{"formula": "Ir1 Mo4 Ru1 Ta1 W1", "sg": "Pmm2", "xc": "r²SCAN", "E_f [eV/atom]": -0.08}
{"formula": "Ag2 S2 Sn1 Te2 Zn1", "sg": "Fmm2", "case": "Sb on the Sn site (SbSn), 1/4 substitution", "xc": "HSE", "theoretical maximum bandgap in the neighbourhood of the Fermi energy [eV]": 0.307, "theoretical E_LUMO − E_HOMO [eV]": 0.000}
{"formula": "Pt2AgTe3", "sg": "P-3m1", "case": "neutral Te interstitial, 36-atom cell, from the pure elements", "xc": "HSE", "remark": "doubtful: it includes the strain energy of another functional's geometry", "formation energy [eV]": 0.87}
{"formula": "Hf1 S2 Se1 Ta1 Te1", "sg": "Pm", "xc": "SevenNet-l3i5 (machine-learned potential)", "remark": "doubtful: it includes the strain energy of another functional's geometry", "ΔH_mix relative to HfTaSeTe₃ (Pm) and HfTaSeS₃ (Pm) [meV per atom]": 13.20}